Simulation summary

AuInGa4Se8 [P-42m]
functional: r2SCAN
formation energy: -0.6 eV/atom

Re3Pt12Cu [P4/mmm]
functional: PBEsol
formation energy: 0.0 eV/atom

P8S9 [R-3m]
functional: rev-vdW-DF2
formation energy: 0.0 eV/atom

CaBi2Ta2O9 [I4/mmm]
functional: LDA
remark: doubtful: it includes the strain energy of another functional's geometry
formation energy: -2.8 eV/atom

Pd2CuSn [Fm-3m]
functional: SevenNet-l3i5 (machine-learned potential)
formation energy: -0.4 eV/atom

CaLaPd2As2 [P-3m1]
functional: PBEsol
formation energy: -1.1 eV/atom

Sr2RuSnO6 [P4/mmm]
functional: LDA
remark: doubtful: it includes the strain energy of another functional's geometry
formation energy: -2.3 eV/atom

Cd2Mg5S7 [R3m]
functional: r2SCAN
formation energy: -1.4 eV/atom

MgZn2HgSe4 [Aem2]
functional: PET-OMAD-S (machine-learned potential)
formation energy: -0.7 eV/atom

Hf2TaTiO8 [C222]
functional: LAK
remark: doubtful: it includes the strain energy of another functional's geometry
formation energy: -3.6 eV/atom

Ir4BSi [C2/m]
functional: HSE06
formation energy: -0.3 eV/atom

Li2MgSi [F-43m]
functional: PBEsol
formation energy: -0.3 eV/atom

MgMn2O4 [R3m]
functional: PBEsol
remark: not the ground state
formation energy: -2.0 eV/atom

NiCo2Pd [P3m1]
functional: PET-OMat-S (machine-learned potential)
formation energy: 0.1 eV/atom

K2PdMg2Cl8 [C2/m]
functional: HSE06
remark: doubtful: it includes the strain energy of another functional's geometry
formation energy: -1.7 eV/atom

K2CdCl4 [C2/m]
functional: MACE-MPA-0 (machine-learned potential)
formation energy: -1.7 eV/atom

PtCo3Ga4 [R3]
functional: SevenNet-l3i5 (machine-learned potential)
formation energy: -0.4 eV/atom

Hf3PtSe8 [P1], P1 order
functional: r2SCAN+D3(BJ)
remark: doubtful: it includes the strain energy of another functional's geometry
formation energy: -1.2 eV/atom

Zr3Pt4Sb2As2 [I-42m]
functional: r2SCAN
formation energy: -1.0 eV/atom

Mg2ZnO3 [P-3m1]
functional: r2SCAN
formation energy: -2.5 eV/atom

Y3Sc3P2As3Sb [Cm]
functional: PET-MAD-S 1.6 (machine-learned potential)
formation energy: -1.6 eV/atom

Zr8V [I4/mmm]
functional: BEEF-vdW
remark: not the ground state; doubtful: it includes the strain energy of another functional's geometry
formation energy: 0.1 eV/atom

In4AlP4As [I-4m2]
functional: MACE-MPA-0 (machine-learned potential)
formation energy: -0.3 eV/atom

V2Ir3Zn [P4/mmm]
functional: PBEsol
formation energy: -0.4 eV/atom

Pd2NiIn [P4/mmm]
functional: HSE06
formation energy: -0.5 eV/atom

V2SnS4Se2 [P3m1]
functional: r2SCAN+rVV10
remark: doubtful
formation energy: -0.6 eV/atom

HgCu5 [Amm2]
functional: LDA
remark: doubtful: it relaxed to a cell whose proportions differ from the given one's by over 8%
formation energy: 0.0 eV/atom

K3GaP2 [C2/c]
functional: PBEsol
formation energy: -0.3 eV/atom

Rb5AgAs2 [R-3m]
functional: PBEsol+D3(BJ)
formation energy: -0.3 eV/atom

TaMoNiGa5 [Pmm2]
functional: PBEsol
formation energy: -0.2 eV/atom

TiV2TaC4 [P2/m]
functional: PBEsol
formation energy: -0.7 eV/atom

Ag9Li [Pmmm]
functional: LDA
remark: doubtful: it includes the strain energy of another functional's geometry
formation energy: 0.0 eV/atom